Compound & Case & Method & Remark & Barrier change versus r2SCAN for 10 Å migration from the most stable site [eV] \\
\hline
additional silver atom in the amorphous La$_2$Si$_2$O$_7$ matrix & charge q = +1, average of all cells & RPA on r2SCAN's orbitals & not checked against measurements; a learned potential made the glass; from 1 of 2 cells & 0.06 \\